Crystal & Symmetry & System & Theory & Remark & Result \\
\hline
Hg$_5$Mn$_2$(100) surface & P4/mbm & 4.9 Å slab & PBEsol & - & magnetic moment per atom 1.19 Bohr magnetons per atom \\
Al$_5$P$_3$As$_2$ & C2 & neutral vacant phosphorus site (site 1 of 2), 30-atom supercell & PBEsol & - & total magnetization of the cell 0.988 Bohr magnetons; largest atomic spin magnetic moment 0.069 Bohr magnetons \\
InCo$_4$S$_8$ & F$\bar{4}$3m & neutral indium-on-sulfur antisite defect (4-fold site), 26-atom supercell & r2SCAN+rVV10 & - & density of states within about 0.4 eV of the Fermi energy 0.347 states/eV per atom \\
B$_2$NP & Pmn2$_1$ & - & HSE06 & doubtful & conduction-band effective mass 0.65 m_0 \\
SnGe$_2$SiSe$_8$ & P2 & aluminum-for-germanium substitution (site 2 of 2), 1 of 8 replaced & LDA & doubtful: it includes the strain energy of another functional's geometry & energy of substitution -0.72 eV \\
BiGaPt$_2$Hf$_2$(110) surface & I$\bar{4}$2d & 6.7 Å slab & r2SCAN+D3(BJ)-ATM & - & work function 4.18 eV \\
Zn$_4$Ag(001) surface & C2/m & 5.5 Å slab & r2SCAN & - & average distance from each atom to its closest neighbor 2.524 angstrom; film thickness measured between the outermost atomic centers 3.950 angstrom; smallest interatomic separation 2.475 angstrom \\
La4Y4Sc & I4/mmm & (001) surface, 10.1 Å film & r2SCAN+SOC & - & density of states within about 0.2 eV of the Fermi energy 1.711 states/eV per atom \\